Computed values

Ti6Sn2O [P-3m1] by DFT (LDA) → theoretical bandgap 0.00 eV